Simulation summary

Compound; Space group; Case; Theory; Remark; Result
La3CrAlS7; P63; -; N12; doubtful: the moment doesn't fit the electron count, so bands are partly filled on this k-mesh; largest spin moment on one atom 3.168 μB
triiron silicide; Fm-3m; Os_Fe center (next to 4 Fe and 4 Si), 1 out of 24; DFT-PBEsol; -; substitution energy 0.7 eV